Computed values

## Sn2GeSeTe2 (P3m1), neutral Se interstitial, 24-atom cell, from the pure elements
PET-MAD-S 1.6 (machine-learned potential) results
formation energy: 1.14 eV

## Au2BiSbTe4 (P1), neutral Au vacancy (site 1 of 2), 32-atom cell, from the pure elements
PET-MAD-S 1.6 (machine-learned potential) results
formation energy: 0.01 eV

## orthorhombic LiMgN, neutral lithium-on-magnesium antisite defect, 24-atom cell, from the pure elements
LDA results
remark: doubtful: it includes the strain energy of another functional's geometry
formation energy: 1.96 eV

## Si6Ge5C (Cm), neutral helium in an interstitial position, 36-atom cell, from the pure elements
PBEsol results
formation energy: 1.09 eV